rocksalt CdO / WC / bulk modulus B 142 GPa; vs experiment: bulk modulus = 148 GPa (monteponite, isothermal)
Li₂MnF₄ (lithium manganese fluoride) [No. 95] / PBE+U / magnetic moment per atom 0.00 μB per atom
CdGeNSb [P3m1] / PBE / V/N 22.9 Å³ per atom
NbMnCoAl [F-43m], -1% biaxial strain in the (001) plane / LDA (remark: without LO-TO splitting) / highest-frequency Γ mode without LO–TO splitting 355 cm-1
MoSeTe [No. 156], P3m1 order with 7% unlike pairs / LDA (remark: doubtful: it includes the strain energy of another functional's geometry) / energy relative to the P6̄m2 ordering -1.868 meV atom⁻¹
HfNb₃O₈ (hafnium niobium oxide) [No. 71], at 12 GPa / r2SCAN / average DOS within approximately ±0.4 eV of the Fermi level 0.407 states/eV per atom
CaMgAsBr [No. 25], on the lattice of CaMgAsI / PBEsol (remark: doubtful: differences from other cells or methods may come from unequal k-meshes, smearings or other settings) / mean clamped-ion dielectric constant 5.164 / n_avg (long-wavelength limit, mean over directions) 2.272
TaMo₃S₄Se₄ [No. 156] / GFN1-xTB (tight binding) (remark: doubtful: it relaxed to a cell whose proportions differ from the given one's by over 8%) / V/N 18.6 Å³ per atom
ordered Sn₀.₂₅Si₀.₇₅ [No. 115], -1.5% biaxial strain in the (001) plane / GFN1-xTB (tight binding) / V/N 23.8 Å³ per atom
Cs₂Tl₂BrCl₅ [No. 107] / r2SCAN (remark: doubtful: it includes the strain energy of another functional's geometry) / E_f -1.52 eV per atom
BaMoP2O8 [C2/m], +1% uniaxial strain along [001] / PBEsol / magnetic moment per atom 0.17 μB per atom
Co6ZrSiGe5 [P6mm], +1.5% biaxial strain in the (0001) plane / PBEsol / unit-cell parameter a 5.038 Å / c-axis lattice parameter 7.615 Å / mass per unit volume 8.293 g/cm³ / avg. NN distance rNN 2.411 Å / smallest first-neighbour distance of germanium 2.389 Å / maximum first-shell bond length around germanium 2.625 Å
NbSi₃C₂Ge₂ [No. 38] / r2SCAN / E_f 0.28 eV per atom
ZrGeO₄ [No. 119] / LDA / static relative permittivity 12.2
HfWN (hafnium tungsten nitride) [No. 8] / PBE / V/N 13.6 Å³ per atom
ordered Sn₀.₇₅Ge₀.₂₅Se₂ [No. 10] / rev-vdW-DF2 / E_f -0.27 eV per atom
GeGa₂Te₄ [No. 119], on the lattice of GeSc2Te4 / PBE (remark: without LO-TO splitting) / highest-frequency Γ mode without LO–TO splitting 198 cm-1
YCuOS [Pmm2], at 20 GPa / PBEsol (remark: doubtful) / smallest first-neighbour distance of copper 1.996 Å
ZrSn₂N₄ (zirconium tin nitride) [No. 6] / r2SCAN (remark: doubtful: it includes the strain energy of another functional's geometry) / E_f -0.39 eV per atom
B11 ZrAg / LDA / E_f -0.17 eV per atom
YScTa₂O₈ (yttrium scandium tantalum oxide) [No. 3], +0.5% biaxial strain in the (001) plane / PBEsol / calculated energy gap 4.12 eV
IrO₂ (iridium oxide) [No. 136], -2% uniaxial strain along [001] / LDA / average DOS within approximately ±0.2 eV of the Fermi level 0.447 states/eV per atom / strain energy per atom 6.879 meV atom⁻¹ / σ (uniaxial, tension positive) -10.92 GPa
Sc₂InAlN₄ (scandium indium aluminum nitride) [No. 123], -0.5% uniaxial strain along [001] / PBEsol / V/N 11.0 Å³ per atom
Tl₂DyCuCl₆ (thallium dysprosium copper chloride) [No. 225] / SevenNet-l3i5 (machine-learned potential) / E_f -1.42 eV per atom